Task: estimate the r2SCAN with hybrid band edges result for amorphous Ba0.7Sr0.3O1 on 4H-SiC (remark: a learned potential made the glass).
Answer: VBO (barrier for holes) 0.895 eV

Task: estimate the r2SCAN with hybrid band edges result for a-CaO/GaN (remark: a learned potential made the glass).
Answer: VBO (barrier for holes) 0.582 eV
In experiments on the interface of GaN with CaO, the valence band offset is 1 eV (GaN's edge is the higher, film, XPS).

Task: estimate the r2SCAN with HSE06 band edges result for a largely disordered TlZn gate electrode on a-ZrO$_{2}$, interfacial oxygen 7 nm⁻² (remark: a learned potential made the glass; doubtful).
Answer: p-type Schottky barrier 3.001 eV

Task: estimate the r2SCAN with HSE06 band edges result for a crystalline Hf$_{3}$MoN$_{4}$ gate electrode on a-Al$_{2}$O$_{3}$, interfacial oxygen 4.5 nm⁻² (remark: a learned potential made the glass; doubtful).
Answer: p-type Schottky barrier 3.664 eV